With r2SCAN on r2SCAN+rVV10 geometries, we obtain for a C atom (in CH3; bonded to 3 H, and to 2 Hf of the surface) of reacted AlMe2(OiPr) (split into C4H10AlO (on Hf and O) and CH3 (on Hf)) on bare m-HfO$_{2}$(001) surface (surface concentration Γ = 0.95 nm⁻²) (remark: the surface is metastable, as it has a lower form; other products may be lower) a ground-state QTAIM charge of C of -0.64 e, an atoms-in-molecules (AIM) charge on C with the core vacancy present and its charge counted of -1.29 e and a gain in QTAIM electron population of the adsorbate due to the core hole (exaggerates the charge transfer) of 0.27.

Calculations on cubic zinc-blende GaN with 4.17% of the cations substituted by Li and 8.33% by Hf (zero stress, one Ga$_{42}$Hf$_{4}$Li$_{2}$N$_{48}$ special quasirandom structure (SQS)) with HSE06 on r2SCAN+rVV10 geometries (remark: this method missed its lab check) yield a calculated bandgap (counting any defect levels) of 2.5 eV.

With PBEsol on HSE06 geometries, we obtain for a Sc–H defect pair ($\mathrm{Sc_{Mg}}$–$\mathrm{H_{i}}$) in MgO (charge +1, spin 1/2, about C3v symmetry, nucleus: Mg with 6 O at 2.08 to 2.11 Å, 3.38 Å from the atom with the most spin, mean of 3 alike) (remark: this charge is never the stable one; the isotropic part lacks core polarization) an isotropic part of the ²⁵Mg hyperfine tensor of -1.06 MHz and a ²⁵Mg axial hyperfine parameter b (A∥ = a + 2b) of -0.19 MHz.

Calculations on an N atom (bonded to 5 Ti at 1.95 to 2.42 Å; 2.9 Å from the defect's centre; 0.3 Å into the electrode from the electrode's outer plane) at O on N's site (0.3 Å into the electrode from the electrode's outer plane) in a stack of TiN(001)/m-HfO$_{2}$(010)/TiN(001) stack with 7.5 extra O atoms per nm² with PBEsol ΔSCF on r2SCAN geometries (remark: atoms' shifts narrowly missed their lab check; one small model of the interface) yield a Fermi-level-referenced N 1s binding energy (calibrated with one measured line) of 396.39 eV, a N 1s XPS chemical shift from the mean line of the electrode interior in the defect-free stack of -0.90 eV, a nitrogen 1s chemical shift excluding final-state screening, referred to the average photoemission line inside the electrode when the defect is not present of -0.86 eV and a core-hole relaxation part of the N 1s chemical shift with respect to the average line inside the electrode in the pristine structure of -0.04 eV.

Calculations on the reaction C2H5* → CH3* + CH2* on Al-terminated Ni2Al3(10-11) with r2SCAN+rVV10//rev-vdW-DF2 (remark: not checked against measurements) yield a ΔE$_{rxn}$ (species adsorbed separately) of -0.44 eV.

Calculations on the etch reaction SnF4(s) + 2 H2(g) → SnH2F2(g) + 2 HF(g) of crystalline SnF$_{4}$ (I4/mmm) with ωB97M-V//r2SCAN+rVV10 (remark: only r2SCAN+rVV10 has a lab check's verdict) yield an overall reaction energy per removed atom of 2.26 eV.

With a mean-field microkinetic model on r2SCAN+rVV10//rev-vdW-DF2 (worse than guessing on published processes), we obtain for the thermal ALD cycle WCl5 / purge / (CH3)2NNH2 / purge for W on W(110) (doses: 10 Pa for 2 s then 100 Pa for 10 s, with 5 s purges) (remark: this model missed its lab check; saturation is unsure, as dense layers rebuild the surface; no growth of W; that may be false, as this functional puts deposition too far uphill) a net areal density of W atoms added per cycle at 100 °C of 0.00 atoms/nm² and a net areal density of W atoms added per cycle at 400 °C of 0.00 atoms/nm².

With PBEsol, we obtain for one Al adatom on strained Ag(111) (ε$_{xx}$ = ε$_{yy}$ = +3%) (remark: not checked against measurements) an E$_{d}$ (hopping, easiest direction) of 0.040 eV and an E$_{a}$ for exchange with a surface atom of 0.540 eV.